BEEF-vdW gives Ba₂Mg₃Pt₂ (C2/m) (remark: doubtful: it includes the strain energy of another functional's geometry) a ΔHf of -0.61 eV/atom.
r²SCAN gives Ga₂STe₂ (Imm2) a ΔHf of -0.53 eV/atom.
r²SCAN gives Cu₆In₂SnSb (Pmm2) a ΔHf of 0.09 eV/atom.
LDA predicts that KAg2PSe4 (I-42m) (remark: doubtful: it includes the strain energy of another functional's geometry) has a ΔHf of -0.30 eV/atom.
rMS-RPBEl predicts that Ni₂AgSn (Ama2) (remark: doubtful: it includes the strain energy of another functional's geometry) has a ΔHf of 0.00 eV/atom.
r²SCAN predicts that ordered Ru₅Si₀.₅Ge₀.₅ (C2/m) has a ΔHf of 0.05 eV/atom.
PET-MAD-S 1.6 (machine-learned potential) predicts that ordered Cd₀.₂Hg₀.₆Zn₀.₂Se (Imm2) has a ΔHf of -0.47 eV/atom.
r2SCAN+D3(BJ) gives InSiS3 (C2/m) a ΔHf of -0.74 eV/atom.
r²SCAN gives Ru₇Rh₂Ni (P3m1) a ΔHf of 0.03 eV/atom.
rev-vdW-DF2 gives a two-dimensional crystal of TiSnTaS₆ (Cm) (1 ML) (remark: doubtful: it includes the strain energy of another functional's geometry) a ΔHf of -0.92 eV/atom.
MS-PBEl predicts that ZrCoSi (Pnma) (remark: doubtful: it includes the strain energy of another functional's geometry) has a ΔHf of -0.83 eV/atom.
GGA-PBEsol predicts that CuAlGe (F-43m) has a ΔHf of -0.11 eV/atom.
HSE predicts that ordered AgCl₀.₅Br₀.₅ (Fmm2) has a ΔHf of -0.56 eV/atom.
MACE-MPA-0 (machine-learned potential) gives Pt₄NiAg (P4/mmm) a ΔHf of -0.03 eV/atom.
HSE predicts that Cs₂Rb₃CuSb₂ (R3m) has a ΔHf of -0.42 eV/atom.
GGA-PBEsol gives MgTiCuIn (P4mm) a ΔHf of -0.12 eV/atom.
HSE gives CoNiB₂ (C2/m) a ΔHf of -0.15 eV/atom.
HSE predicts that ZrPtSi (P6₃mc) (remark: doubtful: it includes the strain energy of another functional's geometry) has a ΔHf of -1.23 eV/atom.
HSE gives Pd8Cd5Au3Bi2 (Cm) (remark: doubtful: it includes the strain energy of another functional's geometry) a ΔHf of -0.36 eV/atom.
GGA-PBEsol predicts that HfTa₂C₂ (Immm) has a ΔHf of -0.75 eV/atom.
LDA gives TaPd₂Zn (P4/mmm) (remark: doubtful: it includes the strain energy of another functional's geometry) a ΔHf of -0.46 eV/atom.
LDA gives Co₂Ag (P-3m1) (remark: doubtful: it includes the strain energy of another functional's geometry) a ΔHf of 0.28 eV/atom.
SG4 predicts that Ba₄GeTeIBr (P2/m) has a ΔHf of -1.43 eV/atom.
r²SCAN gives Cu3AsTe4 (Pmn21) a ΔHf of -0.05 eV/atom.